First-principles data

- W(110) at a terrace loading of 0.9 Cl/nm², etch step *WO + *Cl → WOCl(g) (the W is an adatom, and takes Cl from the terrace), 1.13 nm² surface cell: r2SCAN+rVV10 (remark: the saddle may be that of another motion) qTS(W) of the reacting atom (Bader) 0.51 e, qTS(Cl) of the reacting atom (Bader) -0.65 e